Computed values

In3GaP3Sb in Amm2 by r2SCAN+SOC -> hole mass (harmonic mean over directions) 0.112 m_e
Ca2ZnO3 in Cmc2_1, (110) surface, film thickness 11.2 Å by HSE12s (remark: doubtful: it includes the strain energy of another functional's geometry) -> surface energy 1.4 J/m²
Y6FeSn2 in P-62m by PET-OMat-S (machine-learned potential) -> elastic constant C44 33.53 GPa, Poisson's ratio (Hill average) 0.293, longitudinal speed of sound in a polycrystal 3.886 km/s, transverse speed of sound in a polycrystal 2.101 km/s, elastic Debye temperature 231.4 K
Ca3TaN3 in Cmcm, (001) surface, film thickness 10.2 Å by PBEsol -> surface energy 0.8 J/m²